Computed values

compound	case	functional	remark	result
B on C's site near the interface of SiO2 on the polar faces of 4H-SiC	1.3 Å into the 4H-SiC from interface 1, the Si face, (0001), of 4H-SiC against SiO2, at a site bonded to 4 Si	TASK	one site in one model; the same calculation in HSE06 missed its lab check	Fermi level above the 4H-SiC VBM at which charge states 0 and -1 have equal formation energy 0.45 eV
interstitial H defect in the near-interface region of an Al₂O₃/4H-SiC(0001) stack	0.4 Å into the amorphous Al2O3 from interface 2, the C face, (000-1), of 4H-SiC against Al2O3, bonded to 1 C at charge +1, bonded to 1 C at charge -1	r2SCAN	one site in one model; a metastable level in HSE06; the H stays a proton, with its electrons on the stack's own atoms; the same calculation in HSE06 missed its lab check	Fermi level above the 4H-SiC VBM at which charge states +1 and 0 have equal formation energy 1.76 eV